Calculated properties

Crystal  Space group  Method  Shear modulus G [GPa]  Modulus of elasticity [GPa]
CaNi2F6  Pbcn  r2SCAN  38  100
cubic RuCr$_{2}$  #227  r2SCAN  128  331
cubic Er$_{6}$DyS$_{8}$  #225  r2SCAN  58  144
CaCuP  P63/mmc  r2SCAN+rVV10  59  143
monoclinic MnCu$_{2}$Te$_{3}$  #11  r2SCAN  11  28
triclinic Ga$_{29}$Mn$_{6}$  #2  r2SCAN  52  127
half-Heusler PdMgSb  -  r2SCAN  34  90
tetragonal ordered In$_{0.5}$Ga$_{0.5}$Bi  #122  r2SCAN+rVV10  20  51
CoGe  Pm-3m  r2SCAN  40  112
monoclinic VInO$_{4}$  #12  r2SCAN  41  113
layered CrLiO$_{2}$  #166  r2SCAN+U  87  216
rhombohedral MnZnF$_{6}$  #148  r2SCAN+U  34  78